DFT results

Q: What does r2SCAN+rVV10 give for a surface Hf atom (bonded to 6 O, and to N of the adsorbate; 0.9 Å below the adsorbate-free surface's top heavy atom; one of 3 alike) beside the adsorbed product of the step HfCp(NMe2)3 → Hf(C5H5)(NMe2)2* + NMe2* on bare, unpassivated (1̄11) surface of the monoclinic polymorph of HfO₂ (at a coverage of 0.76/nm²) (remark: the product may have lower forms)?
A: The Hf-O bond length (min) is 2.05 Å, the maximum Hf–O bond length is 2.30 Å and the length of the Hf-N bond to the adsorbed species is 2.33 Å.